Computed values

The reaction RuO4 → RuO3* + O* at a full inhibitor layer of 2,2,6,6-tetramethyl-3,5-heptanedione (enol) (bound by Hthd → C11H19O2* + ½ H2; 1.7 per nm²), less one molecule per cell, on clean TiN (100) facet (1.78 nm² cell, gas at 10 Pa) was studied in transition-state theory on optB88-vdW//r²SCAN+rVV10 (remark: not checked against measurements; from a constrained structure, not a true saddle; its electronic state is in doubt; other bonds change too; with estimated vibrations), where its log10 of the back-reaction rate constant in s⁻¹ at 250 °C equals -1.0 and its log10 of the reaction probability per surface collision at 250 °C equals 0.0.
The reaction O-H* + LaCp3 → O-La(C5H5)2* + CpH (LaCp3 = tris(cyclopentadienyl)lanthanum) at a full inhibitor layer of butanethiol (bound by BuSH + OH* → C4H9S* + H2O; 3.3 per nm²), less one molecule per cell, on amorphous HfO2 with 6.7 OH per nm² (1.19 nm² cell, gas at 10 Pa) was studied in transition-state theory on r²SCAN+rVV10 (remark: not checked against measurements; one patch of a glass that a learned potential made; with estimated vibrations), where its Arrhenius Ea of the reaction from the adsorbed state at 250 °C equals 0.78 eV, its log10(ν / s⁻¹) of the reaction out of the adsorbed state at 250 °C equals 13.1, its log10 of the first-order rate constant for reaction of the adsorbed species, in s⁻¹, at 250 °C equals 5.6, its log10 of the back-reaction rate constant in s⁻¹ at 250 °C equals 9.5, its Ea,des of the gaseous product at 250 °C (Arrhenius) equals 0.72 eV and its log10 of the prefactor of desorption of the gaseous product in s⁻¹ at 250 °C equals 16.3.